Computed values

Formula & Symmetry & Case & Functional & Electron affinity [eV] \\
\hline
MgB$_7$ & Imma & (010) facet, 2 Mg termination above B, from the bulk band edges & DFT (r2SCAN) & 2.56 \\
Cu$_2$ZnSiSe$_2$S$_2$ & C2 & (001) facet, half a layer of Zn termination above Se, from the bulk band edges & DFT (r2SCAN) & 3.89 \\
Hg$_2$Cd$_3$SeS$_4$ & I$\bar{4}$m2 & (100) facet, Hg$_2$Cd$_3$SeS$_4$ termination above Hg$_2$Cd$_3$SeS$_4$, from the bulk band edges & hybrid DFT (HSE06) & 5.12 \\
AgCrF$_4$ & P2$_1$/c & (100) facet, half a layer of Ag termination above F, from the bulk band edges & r2SCAN+U & 3.26 \\
CsNH$_2$SO$_3$ & P2$_1$/c & (001) facet, half a layer of H termination above HO, from the bulk band edges & DFT (r2SCAN) & 0.23 \\
BaTi4(PO4)6 & R-3 & (10-14) surface, ending in Ti2O4 over O, from the bulk band edges & DFT (r2SCAN) & 4.55 \\
Cs3AsSe4 & Pnma & (010) surface, ending in Cs over Se, from the bulk band edges & hybrid DFT (HSE06) & 1.78 \\
BiSbO$_3$ & Pnnm & (100) facet, Bi termination above Sb, from the bulk band edges & hybrid DFT (HSE06) & 1.63 \\